First-principles data

Formula, Space group, expt., Functional, Remark, Result
AgSbO3(041) surface, No. 63, -, r2SCAN meta-GGA, may be polar, specific surface energy 0.94 J/m^2
chalcopyrite ZnSiAs2, No. 122, "smallest direct gap = 2.13 eV (300 K, A transition, electroreflectance), band gap = 1.7 eV (chalcopyrite, 300 K, direct)", HSE06 hybrid DFT, -, calculated smallest valence-to-conduction band separation at the same k-point 1.77 eV; calculated E_gap with SO coupling 1.70 eV
Sc6In2N5(0001) surface, No. 194, -, r2SCAN meta-GGA, -, E_vac − E_F 4.31 eV
wurtzite ZnO, -, -, r2SCAN meta-GGA, -, mean surface energy of the equilibrium morphology 1.25 J/m^2; relative area of the most exposed facet family in the Wulff construction 39 %; flatness of the Wulff construction 1; E_f of a 5 nm nanoparticle -1.512 eV/atom